First-principles data

crystal	space group	case	theory	result
SO3	P21/c	+3% biaxial strain in the (010) plane	r2SCAN+D3(BJ)	E_strained − E_unstrained 1.761 meV per atom; mean biaxial stress (tension positive) 0.666 GPa
Ga5P3Sb2	R3m	+1.6% uniaxial strain along [11-20]	SevenNet-0 (machine-learned potential)	E_strained − E_unstrained 1.101 meV per atom; uniaxial stress (+ tensile, − compressive) 0.923 GPa
Cu2CdHfSe2Te2	Fmm2, no. 42	(001) plane strained biaxially by -0.5%	DFT-LDA	E_strained − E_unstrained 0.250 meV per atom; mean biaxial stress (tension positive) -0.284 GPa
K3HCl2	P-3m1, no. 164	[11-20] axis strained by +1.5%, remaining dimensions unchanged	DFT (PBEsol)	E_strained − E_unstrained 0.510 meV per atom; uniaxial stress (+ tensile, − compressive) 0.385 GPa
In2Al4P3As3	P3m1, no. 156	(0001) plane strained biaxially by -2%	r2SCAN meta-GGA	E_strained − E_unstrained 9.915 meV per atom; mean biaxial stress (tension positive) -3.487 GPa
GaO	Immm	+4.5% biaxial strain in the (001) plane, other dimensions held	DFT (PBEsol)	E_strained − E_unstrained 39.65 meV per atom; mean biaxial stress (tension positive) 10.38 GPa
HfThCl8	I-4m2	+1.5% biaxial strain in the (110) plane, other dimensions held	r2SCAN meta-GGA	E_strained − E_unstrained 2.983 meV per atom; mean biaxial stress (tension positive) 1.210 GPa
MgCN2	R-3m, no. 166	uniaxial strain ∥ [11-20]: -2.4%	r2SCAN meta-GGA	E_strained − E_unstrained 3.015 meV per atom; uniaxial stress (+ tensile, − compressive) -3.496 GPa
SiSn	P-6m2, no. 187	(0001) plane strained biaxially by -0.8%	DFT (PBEsol)	E_strained − E_unstrained 1.703 meV per atom; mean biaxial stress (tension positive) -1.221 GPa
CuGaC4N4	P-43m, no. 215	[111] axis strained by +1.5%, remaining dimensions unchanged	PET-OMat-S (machine-learned potential)	E_strained − E_unstrained 0.912 meV per atom; uniaxial stress (+ tensile, − compressive) 1.000 GPa
Ti2TaMo3	Cmmm	+2% uniaxial strain along [100]	PET-OMAD-S (machine-learned potential)	E_strained − E_unstrained 1.448 meV per atom; uniaxial stress (+ tensile, − compressive) 1.543 GPa
Mg2Si	Fm-3m, no. 225	(111) plane strained biaxially by +2%	PBEsol+D3(BJ)	E_strained − E_unstrained 7.217 meV per atom; mean biaxial stress (tension positive) 2.682 GPa
InBiO4	Cmmm, no. 65	(001) plane strained biaxially by -1.5%	r2SCAN+D3(BJ)	E_strained − E_unstrained 4.516 meV per atom; mean biaxial stress (tension positive) -3.679 GPa
nine-layer rhombohedral BaRuO3	-	[0001] axis strained by +1.6%, remaining dimensions unchanged	HSE12s+SOC	E_strained − E_unstrained 2.627 meV per atom; uniaxial stress (+ tensile, − compressive) 3.824 GPa
h-TiAl2	-	+2.25% shear, axes [100] and [001]	MACE-MPA-0 (machine-learned potential)	E_strained − E_unstrained 2.830 meV per atom; shear component of the stress tensor 2.559 GPa
Mg2HfZrN4	P2/m	+3.6% biaxial strain in the (010) plane, other dimensions held	MS1	E_strained − E_unstrained 38.52 meV per atom; mean biaxial stress (tension positive) 14.64 GPa
4H-Ge	-	(11-20) plane strained biaxially by +3.6%	DFT-LDA	E_strained − E_unstrained 26.87 meV per atom; mean biaxial stress (tension positive) 4.817 GPa
K2NiF4-type Ba2SnO4	-	+4.5% shear, axes [001] and [100]	optB88-vdW	E_strained − E_unstrained 4.492 meV per atom; shear component of the stress tensor 1.920 GPa
MgZn4Se3Te2	Cm, no. 8	(001) plane strained biaxially by -2%	DFT (PBEsol)	E_strained − E_unstrained 5.155 meV per atom; mean biaxial stress (tension positive) -1.646 GPa
InGa2P3	I-4m2, no. 119	(001) plane strained biaxially by -3%	PET-OMat-S (machine-learned potential)	E_strained − E_unstrained 14.86 meV per atom; mean biaxial stress (tension positive) -3.639 GPa
LiTlZrF6	P312	-3% biaxial strain in the (0001) plane	BEEF-vdW	E_strained − E_unstrained 6.387 meV per atom; mean biaxial stress (tension positive) -1.661 GPa
27R-SiC	-	uniaxial strain ∥ [0001]: +2%	DFT (PBEsol)	E_strained − E_unstrained 6.708 meV per atom; uniaxial stress (+ tensile, − compressive) 10.29 GPa
CaNb2O6	C2/m, no. 12	(001) plane strained biaxially by +1%	vdW-DF	E_strained − E_unstrained 1.862 meV per atom; mean biaxial stress (tension positive) 1.879 GPa
3R-WS2	R3m, no. 160	uniaxial strain ∥ [11-20]: +2.4%	r2SCAN+D3(BJ)	E_strained − E_unstrained 7.163 meV per atom; uniaxial stress (+ tensile, − compressive) 5.268 GPa
Al3Ga2Sb2As3	Cm, no. 8	(001) plane strained biaxially by +0.5%	PET-OMAD-S (machine-learned potential)	E_strained − E_unstrained 0.430 meV per atom; mean biaxial stress (tension positive) 0.532 GPa
CdZnSSe	R3m, no. 160	[0001] axis strained by -4.5%, remaining dimensions unchanged	r2SCAN meta-GGA	E_strained − E_unstrained 19.07 meV per atom; uniaxial stress (+ tensile, − compressive) -5.484 GPa
Cd4HgSeTe4	I-4, no. 82	uniaxial strain ∥ [110]: +1.2%	PET-MAD-S 1.6 (machine-learned potential)	E_strained − E_unstrained 0.500 meV per atom; uniaxial stress (+ tensile, − compressive) 0.372 GPa
Mg2GaBiO6	R3, no. 146	-4.5% equibiaxial strain in (10-10), other strain components zero	DFT (PBEsol)	E_strained − E_unstrained 54.46 meV per atom; mean biaxial stress (tension positive) -19.37 GPa
Ba4SrTe5	R-3m, no. 166	uniaxial strain ∥ [0001]: +3.6%	MS-PBEl	E_strained − E_unstrained 5.782 meV per atom; uniaxial stress (+ tensile, − compressive) 1.243 GPa
AlB2P2As	I-4m2, no. 119	+2% equibiaxial strain in (001), other strain components zero	SCAN	E_strained − E_unstrained 10.49 meV per atom; mean biaxial stress (tension positive) 5.453 GPa
zinc-blende CdTe	F-43m	+2% uniaxial strain along [001]	PBEsol+D3(BJ)	E_strained − E_unstrained 0.757 meV per atom; uniaxial stress (+ tensile, − compressive) 0.470 GPa
1T-SnSe2	P-3m1	+2% uniaxial strain along [0001]	rev-vdW-DF2	E_strained − E_unstrained 0.676 meV per atom; uniaxial stress (+ tensile, − compressive) 0.437 GPa